1. Ti2Cr3Si (11-22) surface (#194), no spin: r2SCAN meta-GGA vacuum work function 3.98 eV
2. Nb4Ru (1 1 1) surface (#12): r2SCAN meta-GGA vacuum work function 4.49 eV
3. Zr2GeN (10-11) surface (#194): DFT (PBEsol) vacuum work function 3.75 eV
4. ZrNb2Tc (0 1 5) surface (#71): r2SCAN meta-GGA vacuum work function 3.85 eV
5. Nb8Rh (0001) surface (#148): r2SCAN meta-GGA vacuum work function 3.60 eV
6. Ru2TaGe (1 0 2) surface (#139): r²SCAN+rVV10 vacuum work function 4.33 eV
7. Ta8W (1 1 0) surface (#139): DFT (PBEsol) vacuum work function 4.84 eV
8. TaMn3Pt12 (1 1 2) surface (#123): r2SCAN meta-GGA vacuum work function 4.87 eV
9. Ba2Pd5Ge4 (Cmce), (100) surface: r2SCAN meta-GGA vacuum work function 2.48 eV
10. YAg2 (1 1 2) surface (#139): r2SCAN meta-GGA vacuum work function 2.97 eV
11. ScNiCu (0 1 0) surface (#74), no spin: r2SCAN meta-GGA vacuum work function 3.81 eV
12. NaCu3Sb2 (2 0 1) surface (#12): r2SCAN meta-GGA vacuum work function 3.95 eV